optB88-vdW gives a (001)-oriented slab of NiSi (nickel monosilicide) (approximately 11 Å thick) a theoretical energy band gap of 0.00 eV.
r²SCAN+SOC predicts that hexagonal Y2Pt3Cu (P6_3/mmc, hexagonal) has a D(E) averaged from about 0.4 eV below to about 0.4 eV above EF of 0.414 states/eV per atom.